DFT results

At the DFT (r2SCAN) level, AlTi [P4/mmm] (L1₀, constrained uniaxial strain normal to (110), lateral strains zero) (remark: past the first instability in r2SCAN) shows a shortest Ti–Al bond length at peak stress among bonds present in the unstrained crystal of 3.07 Å and a max. Ti-Al interatomic distance at max. stress (zero-strain neighbor list) of 3.07 Å.